Simulation summary

TS1 of the acid hydrolysis, with H3O⁺ in aqueous solution, of the Si-O bond linking SiH2(GeH3) and OH in a SiGe cluster model, 3 further explicit waters, etchant at 1 mol/L, associative path; at this point: Si-O forms and H transfer by B3LYP-D4/C-PCM → Si-O bond distance (bond to the leaving group) 1.746 Å, modulus of the imaginary frequency ω_i 430 cm⁻¹, silicon–oxygen separation along the forming bond 2.585 Å, angle between the incoming and leaving groups at the reaction center 173 °
[WCl2(OH)4]2- in aqueous media, octahedral coordination, spin triplet by ωB97M-V/SMD//B3LYP-D4 with no outer waters → W charge in Knizia's intrinsic atomic orbital scheme 1.56 e, average Cl ligand charge (IAO) -0.62 e, ⟨q_IAO⟩ of the OH ligands -0.58 e, IAO partial charge of the most positively charged hydrogen atom 0.371 e, spin population on W 1.87